{"compound": "MoO₃", "space_group": "P6₃", "method": "HSE06", "magnetic moment per atom [μ_B/atom]": 0.00}
{"compound": "CaTcRuGe2", "space_group": "I-4m2", "method": "r²SCAN", "magnetic moment per atom [μ_B/atom]": 0.00}
{"compound": "SrCaGa4", "space_group": "P6/mmm", "method": "r²SCAN", "magnetic moment per atom [μ_B/atom]": 0.00}
{"compound": "CuHgGaGeTe₅", "space_group": "C2", "method": "HSE06", "magnetic moment per atom [μ_B/atom]": 0.00}
{"compound": "Hf₂PbB", "space_group": "P6₃/mmc", "method": "r²SCAN", "magnetic moment per atom [μ_B/atom]": 0.00}
{"compound": "BaZrSb₂O₆", "space_group": "P-3m1", "method": "r2SCANh", "magnetic moment per atom [μ_B/atom]": 0.00}
{"compound": "HgZn₁₀Tl", "space_group": "I4₁/amd", "method": "r²SCAN", "magnetic moment per atom [μ_B/atom]": 0.00}
{"compound": "Mg₃WO₆", "space_group": "P2₁/c", "method": "r2SCAN+U", "magnetic moment per atom [μ_B/atom]": 0.00}
{"compound": "KZn₂Bi₂", "space_group": "I4/mmm", "method": "r2SCAN+rVV10", "magnetic moment per atom [μ_B/atom]": 0.00}
{"compound": "Sn₃O₄", "space_group": "P2₁/c", "method": "HSEsol", "magnetic moment per atom [μ_B/atom]": 0.00}
{"compound": "Lu3HfPt4Sn4", "space_group": "I-42m", "method": "r²SCAN", "magnetic moment per atom [μ_B/atom]": 0.00}
{"compound": "ZrTi3O8", "space_group": "P2", "method": "r2SCANh", "magnetic moment per atom [μ_B/atom]": 0.00}
{"compound": "AgGa₄Al₄", "space_group": "I4/mmm", "method": "revTPSS", "magnetic moment per atom [μ_B/atom]": 0.00}
{"compound": "KAl(CN₂)₂", "space_group": "Pnma", "method": "r2SCAN+rVV10", "magnetic moment per atom [μ_B/atom]": 0.00}
{"compound": "Fe₃CoNi₄", "space_group": "I4/mmm", "method": "r²SCAN", "magnetic moment per atom [μ_B/atom]": 1.65}
{"compound": "Hg2Ta2O7", "space_group": "Fd-3m", "method": "r2SCANh", "magnetic moment per atom [μ_B/atom]": 0.00}
{"compound": "LiBe2GaTe4", "space_group": "I-42m", "method": "r²SCAN", "magnetic moment per atom [μ_B/atom]": 0.00}
{"compound": "Fe6GeTe6S2", "space_group": "C222", "method": "r²SCAN", "remark": "the magnetic order is undecided", "magnetic moment per atom [μ_B/atom]": 0.00}
{"compound": "CaMgScN₂", "space_group": "P3m1", "method": "r²SCAN", "magnetic moment per atom [μ_B/atom]": 0.00}
{"compound": "RbLi₂ErCl₆", "space_group": "P312", "method": "r2SCAN+rVV10", "remark": "4f moments left out", "magnetic moment per atom [μ_B/atom]": 0.00}
{"compound": "CdZn₃BiSb₇", "space_group": "P2₁", "method": "r2SCAN+rVV10", "magnetic moment per atom [μ_B/atom]": 0.00}
{"compound": "Pb₃InTe₄", "space_group": "Fm-3m", "method": "r2SCAN+rVV10", "magnetic moment per atom [μ_B/atom]": 0.00}
{"compound": "MgMnO₃", "space_group": "Pnma", "method": "r2SCAN+U", "magnetic moment per atom [μ_B/atom]": 0.00}
{"compound": "HgGeSe", "space_group": "P2₁/m", "method": "r2SCAN+rVV10", "magnetic moment per atom [μ_B/atom]": 0.00}
{"compound": "ordered Sn₀.₁₂₅Ge₀.₈₇₅B₃", "space_group": "Cm", "method": "HSE06", "magnetic moment per atom [μ_B/atom]": 0.00}
{"compound": "SnGeSe₃", "space_group": "R3", "method": "HSE06+D3", "magnetic moment per atom [μ_B/atom]": 0.00}
{"compound": "MgRh₂TiO₆", "space_group": "R3", "method": "r2SCAN+U", "magnetic moment per atom [μ_B/atom]": 0.00}
{"compound": "Ac₃ThBi₄", "space_group": "Pm-3m", "method": "r²SCAN", "magnetic moment per atom [μ_B/atom]": 0.00}
{"compound": "Ba₇Pt₂Bi₂", "space_group": "Imm2", "method": "r2SCAN+rVV10", "magnetic moment per atom [μ_B/atom]": 0.00}
{"compound": "Zr₃GeC", "space_group": "Cmcm", "method": "r²SCAN", "magnetic moment per atom [μ_B/atom]": 0.00}
{"compound": "NbMnFe₂Co₄", "space_group": "I4/mmm", "method": "r²SCAN", "magnetic moment per atom [μ_B/atom]": 1.89}
{"compound": "W3Si2O13", "space_group": "R-3", "method": "r²SCAN", "magnetic moment per atom [μ_B/atom]": 0.00}